| compound | symmetry | functional | volume [Å³ per atom] |
|---|---|---|---|
| Mg$_5$S$_3$Se$_2$ | #160 | DFT-LDA | 23.8 |